Calculated properties

Formula  Symmetry  System  Method  Remark  Result
TiNiCuAl  F-43m, no. 216  (110) surface, 8.3 Å film  r²SCAN+rVV10  -  average DOS within approximately ±0.2 eV of the Fermi level 0.612 states/eV per atom
Co5Ge3  P63/mcm, no. 193  -  HSE06  doubtful: it includes the strain energy of another functional's geometry  ΔH_f -0.07 eV per atom